First-principles data

Al12Mo in #204 / PET-OMAD-S (machine-learned potential) / E_f: -0.10 eV per atom
Hf4C3N in #166, neutral nitrogen-site vacancy (V_N), supercell size: 32 atoms, reference: pure elements / PET-OMAD-S (machine-learned potential) / E_f: 3.99 eV
zinc-blende SnC in F-43m, (110) surface, 5.4 Å film, hydrogen-capped / DFT-PBE / surface energy referenced to the bulk and molecular H2: -0.243 J/m2
fluorite-type NiSi2(111) surface, 12.6-Å-thick slab / DFT-PBE / density of states within about 0.2 eV of the Fermi energy: 0.329 states/eV per atom
WCoP(001) surface in #62, 10.0-Å-thick slab / DFT-PBE / density of states within about 0.2 eV of the Fermi energy: 0.642 states/eV per atom
ordered Hf0.5Zr0.5N(110) surface in #123, 9.1-Å-thick slab / WC / theoretical energy band gap: 0.00 eV
Li2TaNbN4 in C2/m / DFT (LDA) / minimum atomic pair distance r_min: 2.076 Å
ordered In0.4Ga0.4Al0.2As in #8 / SevenNet-l3i5 (machine-learned potential) / minimum optical phonon frequency ω_min at the Γ point (imaginary modes negative): 54.41 cm-1
Y2SSe2 in #187, bromine dopant on a sulfur site (Br_S), -1% biaxial strain in the (0001) plane (indexed on the ordered cell), 1 in 7 / DFT-PBEsol (remark: doubtful: the moment doesn't fit the electron count, so bands are partly filled on this k-mesh) / total magnetic moment per cell: 0.503 μ_B / maximum atom-resolved spin moment: 0.048 μ_B
Si4Ge3C in #215, lead dopant on a germanium site (Pb_Ge), 1 of 12 replaced / GFN1-xTB (tight binding) / density of states within about 0.4 eV of the Fermi energy: 0.209 states/eV per atom
MoNbN2 in #156, selenium dopant on a nitrogen site (Se_N) (site 2 of 4), x_Se = 6.25% / DFT-PBE / density of states within about 0.4 eV of the Fermi energy: 0.355 states/eV per atom
B12P6As3BiSb2 in #6 / PET-OMAD-S (machine-learned potential) / K0: 136 GPa
Si3GeSn2 in Imm2, (100) surface, 8.2 Å film, hydrogen-capped / DFT-PBEsol / E_vac − E_VBM: 4.48 eV
Cr3MoB4 in #38 / DFT-PBE / density of states within about 0.4 eV of the Fermi energy: 0.626 states/eV per atom
ordered AlP0.5As0.25Sb0.25 in #6 / revTPSS / V/N: 23.2 Å³/atom
Sn2GeSe6 in #12, neutral germanium on the tin site (Ge_Sn), 27 atoms per supercell / PBE+D3(BJ) / average nearest-neighbor outward relaxation at the defect site: -0.107 Å / maximum displacement of a host atom from its unrelaxed position: 0.120 Å